When an O atom (bonded to 1 Ga and 2 Zn; to 1 In and 2 Zn without the defect; 2.90 Å from the defect) at an O vacancy holding two H (charge 0; as two H on metals; the missing O was bonded to 1 In, 1 Ga and 1 Zn; nearest metals Ga at 1.7 Å, Zn at 2.0 Å, In at 2.6 Å, Zn at 3.0 Å and In at 3.6 Å) in reduced-density amorphous InGaZnO4 (ρ = 5.24 g cm⁻³) is calculated with LAK on r²SCAN geometries (remark: such values missed their lab check; a learned potential made the glass; includes a lasting rearrangement of the glass), the C_Q(¹⁷O) is 3.63 MHz.
When gaseous GeMe3(OSiMe3) (name: trimethyl(trimethylsiloxy)germane) is calculated with binary-encounter-Bethe (BEB) theory on G0W0 levels//ωB97X-D3(BJ) (remark: this method missed its lab check), the maximum total ionisation cross section by electron impact is 27.9 Å².
We ran DFT-HSE06 on interstitial Cr diffusion in anatase TiO2 (path: the lowest for long-range travel, charge +3) (remark: a rival form or path lies close; not checked against measurements) and found that its activation volume for migration (positive when the barrier increases with pressure) is -1.1 Å3.
We ran TASK on an O vacancy with added F near the interface of monoclinic HfO2(001) on amorphous SiO2 (0.7 Å into the monoclinic HfO2 from interface 1) (remark: one site in one model; its rebonding leaves an atom further out short of a bond; the same calculation in HSE06 missed its lab check) and found that its CTL (+1/-1) relative to the m-HfO2 VBM is 4.55 eV.
We ran r²SCAN on HSE06 geometries on Pb at the Zr position (Pb_Zr) in monoclinic ZrO2 [P21/c] (charge +1, spin 1/2, about C1 symmetry, nucleus: O with 1 Pb at 2.09 Å and 2 Zr at 2.09 to 2.14 Å, 2.73 Å from the atom with the most spin) (remark: in a test radical the isotropic part was over 25% off the all-electron value) and found that its ¹⁷O hyperfine coupling (Axx + Ayy + Azz)/3 is -3.81 MHz and its ¹⁷O dipolar hyperfine coupling T (A∥ = a_iso + 2T) is -4.94 MHz.
We ran DFT-r2SCAN on vacancy-mediated Fe diffusion in AlSc [Pm-3m] (replacing aluminum, with an aluminum-site vacancy as its partner) (remark: not checked against measurements) and found that its Eb(solute–vacancy), with Eb > 0 for attraction is 0.00 eV.
We ran HSE06 on r²SCAN geometries on an O atom (bonded to 3 Ga; 2.82 Å from the defect) at an O vacancy with one H 2.4 Å away (charge -1; as H on metal; the missing O was bonded to 3 Ga; the metals nearest to the vacant site are Ga at 1.5 Å, Ga at 1.7 Å, Ga at 2.1 Å, Ga at 3.1 Å and Zn at 3.4 Å) in amorphous Ga-Zn oxide (Ga:Zn = 5:1) (remark: such values missed their lab check; a learned potential made the glass; metals trap two of the electrons) and found that its C_Q(¹⁷O) is 5.42 MHz.
We ran rev-vdW-DF2 on an ordered monolayer of the alcohol C8H18O (R-OH → RO* + ½ H2, R = octyl) on clean Ni(111) single-crystal surface (1-molecule cell, 4.81 molecules/nm²) (remark: this kind of calculation missed its lab check) and found that its molecular layer thickness, taken as the vertical distance from the uncoated surface's top atom to the layer's top atom, H not counted is 10.1 Å.
We ran PW6B95-D3(BJ)//ωB97X-D3(BJ) on the gas-phase protolysis Ti(CH3)(NH2)Cp2 + NH3 → Ti(NH2)2Cp2 + CH4 (remark: the same calculation in ωB97M-V missed its lab check on activation energies) and found that its enthalpy barrier at 298 K with respect to the free reactants on the singlet potential energy surface is 139.4 kJ/mol.
We ran DFT-r2SCAN on silicon-doped P6₃mc InN with 2.78% substitution on the indium sublattice (8.9×10²⁰ dopant atoms/cm³) (non-SOC calculation, ordered array of neutral impurities, host at its undoped r2SCAN lattice constants) (remark: not checked against measurements) and found that its number of free electrons per dopant atom is 1.
We ran optB88-vdW//rev-vdW-DF2 on P(CH3)3 adsorbed on Al/Cu-terminated θ-CuAl2(101) (remark: the same calculation in rev-vdW-DF2 missed its lab check) and found that its binding energy to the surface (negative if bound) is -1.22 eV and its ΔE_form with CH4, PH3 and H2 gases as the energy reference is 0.12 eV.
We ran ωB97M-V/SMD//B3LYP-D4 on the second transition state in the aqueous cleavage of the Si-H bond of SiF3-H by water (helped by H3PO4) (3 further explicit waters, etchant at 1 mol/L, associative path; at this point: Si-H breaks and H transfer) and found that its Si–H(leaving group) Wiberg bond index is 0.34, its net atomic charge of the silicon centre from intrinsic atomic orbitals is 1.97 e and its leaving-hydrogen IAO charge is -0.22 e.
When the complex formed by C at the N position and Hf at the Al position (C_N–Hf_Al) in AlN (charge -1, spin 1/2, about Cs symmetry, nucleus: N with 4 Al at 1.85 to 1.91 Å, 3.6 Å from the atom with the most spin) is calculated with DD-PBE0 on HSE06 geometries, the isotropic ¹⁴N hfcc is 39.2 MHz, the ¹⁴N anisotropic hyperfine constant b (A∥ = a + 2b) is 2.37 MHz, the ¹⁴N nuclear quadrupole coupling constant is -0.25 MHz and the integrated spin magnetization in the atom's Voronoi volume is 0.068 electrons.
When the reaction Sn(dmae)2* + F* + Hdmae(g) → Sn(dmae)3* + HF(g) (dmae = 2-dimethylaminoethoxide) at a top Sn atom (originally bonded to 6 F) on SnF4 surface with (001) orientation (simulation cell with a 1.65 nm² cross-section parallel to the surface) is calculated with HSE06-D3(BJ)//r²SCAN+rVV10 (remark: not checked against measurements; a state may be metastable; crowded by its periodic images), the ligand-uptake reaction energy is -0.14 eV.
We ran PBE0-D3(BJ) on r²SCAN+rVV10 geometries on one N2 molecule in amorphous phase of Y2Si2O7 (at one cell's bottleneck, in a ring of 4 Y, 2 Si and 6 O atoms, centred 1.15 Å from the nearest atom of the undisturbed glass, closest contact N to O 2.32 Å) (remark: not checked against measurements; a learned potential made the glass; bonds of the glass change; a lower path may be missing) and found that its overall permeation barrier along the optimal minimum-energy path (MEP) through the glass, referenced to the isolated gas species is 3.33 eV and its Ea for diffusion (highest transition state on the easiest route through the glass vs. the most stable site) is 2.79 eV.
When gaseous GaH (name: gallium monohydride) is calculated with binary-encounter-Bethe (BEB) theory on G0W0 levels//ωB97X-D3(BJ) (remark: not checked against measurements), the total electron impact ionisation cross-section at 70 eV is 4.35 Å², the total electron impact ionisation cross-section at 100 eV is 4.08 Å², the total electron impact ionisation cross-section at 200 eV is 3.23 Å², the total electron impact ionisation cross-section at 500 eV is 2.05 Å² and the total electron impact ionisation cross-section at 1000 eV is 1.33 Å².
We ran r²SCAN on HSE06 geometries on As on N's site next to Fe on Ga's site in wurtzite GaN [P63mc] (charge +2, spin 5/2, about Cs symmetry, nucleus: Ga with 4 N at 1.93 to 1.96 Å, 3.27 Å from the atom with the most spin, mean of 4 alike) (remark: a state with opposed spins is lower; not HSE06's ground state; not a gapped ground state in this method) and found that its CQ(⁶⁹Ga) is -7.65 MHz and its integrated spin magnetization in the atom's Voronoi volume is 0.011 electrons.
We ran r²SCAN on r²SCAN+rVV10 geometries on intact adsorbed SiH(NMe2)3 on hydroxylated alpha-phase Al2O3 (0001) with 15.3 × 10¹⁴ bridging OH groups per cm² (surface coverage 0.73 nm⁻²) and found that its vacuum level with the adsorbate relative to that of the adsorbate-free surface is 0.41 eV.
When GaSb [F-43m] (in biaxial tension in (100), equal strains in the plane, free along its normal) is calculated with DFT-r2SCAN, the stiffness of the softest long-wavelength acoustic mode at 14% biaxial strain is 4.8 GPa.
We ran rev-vdW-DF2 on the elementary step Al(CH3)3F(ads) + ZrF3(ads) → Al(CH3)2F(ads) + Zr(CH3)F3(ads) on Al-terminated D0_23 ZrAl3(110) (remark: this method puts whole depositions too far uphill) and found that its ΔE_rxn (species adsorbed separately) is -1.09 eV.
We ran rev-vdW-DF2 on an ordered monolayer of the thiol C11H22S (R-SH → RS* + H*, R = undec-10-enyl, H* on a surface anion) on bare rutile SnO2(110) (2.33 molecules per nm², 1 per cell) (remark: this kind of calculation missed its lab check; sensitive to the slab's thickness; such tilts were far too large) and found that its tail-group tilt (from surface normal) is 67 degrees.
When a gain peak (mostly the O-H stretch of weakly hydrogen-bonded OH bonded to Si) in the infrared difference spectrum (after less before, reacting groups only, field normal to the surface, 20 cm-1 line width) of the step O-H* + SiH2I2 → O-SiH2I* + HI on α-cristobalite SiO2(101) with 4.9 single silanols per nm² (1.6 nm² cell) is calculated with r²SCAN+rVV10 (remark: such values missed their lab check in r2SCAN+rVV10; the product may have lower forms), the harmonic frequency is 3693 1/cm.
When a Si atom (bonded to 4 Si at 2.33 to 2.47 Å; 4.1 Å from the defect's centre; 5.2 Å into the Si from the interface) at interstitial H (charge -1; 7.4 Å into the Si from the interface) in a stack of Si4O5N2 layer on the (001) surface of silicon is calculated with PBEsol ΔSCF on HSE06 geometries (remark: atoms' shifts narrowly missed their lab check; one small model of the interface; the frozen core made Si's shifts 12% too large in test molecules), the Si 2p CLS vs. the same atom with the defect absent is -0.61 eV, the Si 2p initial-state shift referenced to the same atom without the defect is -0.51 eV and the final-state (screening) contribution to the Si 2p binding energy shift relative to the same atom in the defect-free structure is -0.10 eV.
When the reaction Ga(Me2amd)2* + F* + H(Me2amd)(g) → Ga(Me2amd)3* + HF(g) (Me2amd = N,N'-dimethylacetamidinate) at a top Ga atom (originally bonded to 5 F) on five-coordinate site of GaF3(01-12) (simulation cell with a 2.01 nm² cross-section parallel to the surface) is calculated with HSE06-D3(BJ)//r²SCAN+rVV10 (remark: not checked against measurements; a state may be metastable), the ligand-uptake reaction energy is 0.97 eV.
We ran optB88-vdW on rev-vdW-DF2 geometries on an ordered monolayer of the phosphonic acid C12H27O3P (R-PO(OH)2 → RPO3H* + ½ H2, R = dodecyl) on bare RuAl(110) (remark: this kind of calculation missed its lab check; r2SCAN+rVV10's magnetism here may be an artefact) and found that its packing density with the lower energy per molecule (3.19 vs. 3.99) is 3.19 molecules/nm².
When Ru solute at the fcc Rh Σ5 (001) twist boundary (substituted for Rh, areal solute concentration 1.38 atoms/nm²) is calculated with PBEsol + Landauer transport (remark: the same calculation in r2SCAN missed its lab check on pure metals' clean boundaries; may not be converged), the RA_doped − RA_clean is 0.016 fΩ m², the specific resistance is 0.437 fΩ m², the average reflection probability R is 50.9 % and the areal Landauer conductance is 1.163 ×10¹⁵ S/m².
We ran DFT-r2SCAN on a Zn atom (bonded to 4 O; 3.76 Å from the defect) at an O vacancy with one H 4.1 Å away (charge -1; as H on metal; the missing O was bonded to 2 Ga and 1 Zn; the metals nearest to the vacant site are Zn at 1.3 Å, Ga at 1.4 Å, Ga at 2.5 Å, Ga at 3.3 Å and Ga at 3.7 Å) in non-crystalline Ga-Zn oxide of metal composition Ga:Zn = 2:1 (remark: not checked against measurements; a learned potential made the glass; metals trap two of the electrons; includes a lasting rearrangement of the glass; without the cell's charged background, about 0.2 eV higher per unit of positive charge; with the core hole its sign may differ) and found that its Zn 1s XPS binding energy shift (initial-state approximation) referenced to the mean of all Zn sites in the defect-free film is 0.34 eV and its Zn 1s BE shift (initial state only, same atom, defective minus pristine) is -0.05 eV.
We ran harmonic transition-state theory on RPBE//rev-vdW-DF2 on the reaction MoBr4* + Si* → MoBr3* + SiBr* on Si-terminated tetragonal MoSi2(112) precovered with 16.9 Si per nm² (1.24 nm² cell) (remark: the surface itself rearranges; the layer rearranges into a lower form than its reference; an adsorbed state may be short-lived; the layer has a lower arrangement that the search missed; may be too fast, as any rise to the separated fragments isn't counted) and found that its log10 of the forward rate constant in s⁻¹ at 200 °C, per site at unit coverages is 11.9, its log10 of the forward rate constant in s⁻¹ at 300 °C, per site at unit coverages is 12.0 and its log10 of the forward rate constant in s⁻¹ at 400 °C, per site at unit coverages is 12.1.
We ran r²SCAN+rVV10 on Ga and Gd co-doped wurtzite AlN (16.7% and 16.7% of cation sites, respectively) (zero external stress, single Al32Ga8Gd8N48 SQS cell, concerted ferroelectric switching via layered hexagonal geometry) (remark: 4f levels left out) and found that its V‡ per cation site is 22.55 Å3, its saddle-point c/a ratio is 1.296 and its calculated bandgap (at the transition state) is 2.24 eV.
When an O atom (bonded to 3 In; 3.76 Å from the defect) at interstitial H (charge -1; as a hydroxyl; nearest metals Ga at 2.3 Å, Ga at 2.6 Å, In at 2.6 Å, Ga at 2.6 Å and In at 2.7 Å) in non-crystalline In-Ga oxide of metal composition In:Ga = 1:1 is calculated with DFT-r2SCAN (remark: not checked against measurements; a learned potential made the glass; metals trap two of the electrons, and in HSE06 such forms are almost never as stable as charge +1; includes a lasting rearrangement of the glass; without the cell's charged background, about 0.2 eV higher per unit of positive charge; with the core hole its sign may differ), the O 1s XPS binding energy shift (initial-state approximation) referenced to the mean of all O sites in the defect-free film is -0.69 eV and the O 1s BE shift (initial state only, same atom, defective minus pristine) is -0.40 eV.
We ran LAK on r²SCAN geometries on an O atom (neighbours In at 2.06 Å (which has 6 O), In at 2.10 Å (5 O), In at 2.31 Å (6 O); 3.85 Å from the defect) at an O vacancy holding one H (charge 0; as H on metal; the missing O was bonded to 1 In and 2 Ga; nearest metals Ga at 1.8 Å, Ga at 1.9 Å, In at 2.5 Å, In at 3.3 Å and Ga at 3.4 Å) in amorphous In-Ga oxide (In:Ga = 1:2) (remark: a learned potential made the glass; this form is never the stable one in HSE06) and found that its site-projected s spin magnetisation (PAW sphere) is 0.005 electrons and its spin-up minus spin-down p occupancy of the atom's PAW sphere is 0.057 electrons.
When an ordered monolayer of the carboxylic acid C19H38O2 (R-COOH → RCOO* + ½ H2, R = octadecyl) on bare NiAl(110) (3.46 molecules per nm², 2 per cell) is calculated with optB88-vdW on rev-vdW-DF2 geometries (remark: this kind of calculation missed its lab check; such changes were mostly too negative; noisy by about 0.05 eV), the change in work function after coating (Δφ) is -1.55 eV.